Computed values

aqueous cleavage of the Ge-Ge bond of GeH-Ge at a corner of a ten-atom cage cut from germanium and capped with H, as on a (111) face (a cluster model of germanium) by F⁻, 3 further explicit waters, etchant at 1 mol/L, direct path with no adduct / ωB97M-V/SMD//B3LYP-D4 (remark: this method missed its lab check) / ΔE$_{elec}$ of the reactant complex vs. separated reactants: -33.1 kJ mol⁻¹ / relative electronic energy of the bond-cleaved intermediate with a new group on the central atom (separated reactants as zero): 69.0 kJ mol⁻¹ / ZPE-uncorrected electronic energy of TS2 relative to separated reactants, Ge-O forming plus H transfer: 111.9 kJ mol⁻¹ / electronic energy of the post-reactive complex measured from the reactants at infinite separation: 28.6 kJ mol⁻¹
aqueous oxidation of the Si-H bond of SiH(CH3)2-H (a cluster model of hydrogen-rich SiC or SiCO) by peracetic acid, 3 further explicit waters, etchant at 1 mol/L, one-step oxidation / ωB97M-V/SMD//B3LYP-D4 (remark: this method missed its lab check) / ΔE$_{elec}$ of the reactant complex vs. separated reactants: -25.0 kJ mol⁻¹ / electronic energy of the post-reactive complex measured from the reactants at infinite separation: -471.3 kJ mol⁻¹